DFT results

| Crystal | Symmetry | Case | Theory | Remark | Result |
|---|---|---|---|---|---|
| Cs2MgSnTe4 | I-42m | (100) face, film thickness 4.5 Å | r2SCAN | - | surface energy 0.19 J/m² |
| Ba3Hf3As5P | Cm | - | MS0 | doubtful: it includes the strain energy of another functional's geometry | energy of formation -1.12 eV per atom |
| Pb4CdS3Se2 | R3m | (11-20) face, film thickness 6.2 Å | HISS | doubtful: the cell's symmetry or starting geometry may have kept it from a lower structure | electron affinity 3.95 eV |
| Y5ScAl4 | P4/mmm | (110) face, film thickness 7.5 Å | r2SCAN | - | density of states within about 0.2 eV of the Fermi level 1.187 states/eV per atom |
| ordered Al0.6In0.4P0.4Sb0.6 | Imm2 | - | HSE12s | doubtful: it includes the strain energy of another functional's geometry | energy of mixing from In5P2Sb3 and Al5P2Sb3 in the Imm2 structure -8.587 meV/atom |
| Bi3Te2Se2 | C2/m | (001) face, film thickness 14.8 Å | r2SCAN | - | mean distance to the nearest neighbour 2.910 Å; distance between the film's outermost nuclei 13.51 Å; shortest distance between two atoms 2.816 Å |
| GaAl2B2N5 | Imm2 | (010) face, film thickness 21.4 Å | r2SCAN+SOC | - | electron affinity 1.81 eV |
| MgMnIn4S8 | R3m | substitutional Sb impurity at the S site (next to 3 In and 1 Mg), on 1 of 16 sublattice sites | r2SCAN+rVV10 | not the ground state; doubtful: the moment doesn't fit the electron count, so bands are partly filled on this k-mesh | net spin moment of the cell 9.4 μB; largest spin moment on one atom 4.497 μB |
| Ca2MgSe3 | Immm | (100) face, film thickness 6.1 Å | HISS | - | theoretical smallest direct gap 1.511 eV |
| CaCu4In8 | C2/m | neutral Ca on the In site (10-fold site), 26-atom supercell, referenced to the pure elements | r2SCAN+SOC | doubtful: it includes the strain energy of another functional's geometry | defect formation energy -0.46 eV |
| Au5Cu3 | P4/mmm | (110) face, film thickness 4.0 Å | PBEsol | - | density of states within about 0.2 eV of the Fermi level 0.324 states/eV per atom |
| Hf4Ru5Sn | P4/mmm | (101) face, film thickness 9.5 Å | LDA | - | density of states within about 0.2 eV of the Fermi level 0.505 states/eV per atom |
| Ti6CuAl2 | P-62m | - | BEEF-vdW | - | volume 16.5 Å³ per atom |
| MgZn2Al2 | I4/mmm | (100) face, film thickness 9.7 Å | PBEsol | - | surface energy 1.11 J/m² |
| In2Al4P3As3 | P3m1 | - | r2SCAN | - | lattice constant a 4.030 Å; lattice constant c 19.95 Å |
| Y4PtGa3 | P1 | - | PBEsol | - | density of states within about 0.4 eV of the Fermi level 0.815 states/eV per atom |